the gas-phase reaction Hf(N(CH3)2)3Cp + Si(NH2)4 → Hf(NHSi(NH2)3)(N(CH3)2)3 + CpH, second reactant: a molecular model of an amino group; surface modeled: silicon nitride by ωB97M-V//ωB97X-D3(BJ) (remark: not checked against measurements; another of the model's groups binds in the highest saddle, which may lie too low) → enthalpic barrier at 298 K from infinitely separated reactants along the singlet reaction path 70.3 kJ/mol
amorphous In-Zn oxide (In:Zn = 5:1), O atom (bonded to 3 In at 2.12 to 2.18 Å), defect-free, quenched sample 1 by r²SCAN with semicore states (remark: such values missed their lab check; a learned potential made the glass) → ¹⁷O QCC (C_Q) 5.87 MHz
amorphous InGaZnO4 (cooled at 3 K/ps), O atom (bonded to 2 In, 1 Ga and 1 Zn; 3.98 Å from the defect) at interstitial H (charge +1; as a hydroxyl; nearest metals Zn at 2.4 Å, Zn at 2.5 Å, In at 2.7 Å, Ga at 2.7 Å and Zn at 2.8 Å) by LAK on r²SCAN geometries (remark: such values missed their lab check; a learned potential made the glass; includes a lasting rearrangement of the glass) → ¹⁷O QCC (C_Q) -2.60 MHz
a-HfO2 with a surface OH coverage of 6.7 per nm², reaction O-H* + Hf(NMe2)4 → O-Hf(NMe2)3* + HNMe2 (Hf(NMe2)4 = tetrakis(dimethylamido)hafnium) at a full inhibitor layer of trichloro(propyl)silane (bound by Si(nPr)Cl3 + H* → SiC3H7Cl2* + HCl; 2.5 per nm²), 1.19 nm² cell by HSE06-D3(BJ)//r²SCAN+rVV10 (remark: not checked against measurements; a surface atom is drawn up, over an unknown barrier; one patch of a glass that a learned potential made; other bonds change too) → ΔE_rxn (separated reactants → adsorbed products) -0.66 eV
BHCl2 adsorbed on Rh(211) by r²SCAN+rVV10//rev-vdW-DF2 (remark: the same calculation in rev-vdW-DF2 missed its lab check on binding energies; some starts fell apart, so it may be short-lived; the slab's lower magnetic state isn't used) → ΔG of adsorption at 200 °C and a pressure of 10 Pa, harmonic adsorbate model -1.18 eV, ΔG of adsorption at 300 °C and a pressure of 10 Pa, harmonic adsorbate model -0.93 eV, ΔG of adsorption at 400 °C and a pressure of 10 Pa, harmonic adsorbate model -0.67 eV
reaction MoO2I2(g) + 1/2 chd(g) → Mo(s) + 1/3 C6H6(g) + CO2(g) + 2 HI(g), chd: 1,3-cyclohexadiene by ωB97M-V with measured sublimation enthalpies (remark: this method missed its lab check) → reaction enthalpy at 298 K -0.51 eV
Si0.5Ge0.5(100)-(2×1), with one H on each dimer atom, F atom (bonded to Si of the surface) of reacted NF3 (split into F2N (on Ge) and F (on Si)), coverage 0.82 per nm² by HSE06 ΔSCF on r²SCAN+rVV10 geometries (remark: one random arrangement of the alloy; other products may be lower) → F 1s BE (vs. E_vac of the adsorbate-free surface, one-point calibration to experiment) 690.19 eV
N2OSi2 (space group Cmc21, #36), complex formed by a N vacancy and F at the O position (VN–FO), in its lowest form at each charge by DD-r²SCAN (remark: not checked against measurements) → lowest eigenvalue of the elastic dipole tensor in charge state -2, with the Fermi level at the VBM (positive for lattice expansion) -13.4 eV, middle eigenvalue of the elastic dipole tensor, charge state -2, EF at the valence band maximum (positive for lattice expansion) 2.4 eV, largest elastic dipole eigenvalue at charge -2, Fermi energy at the valence-band maximum (positive if the lattice expands) 11.8 eV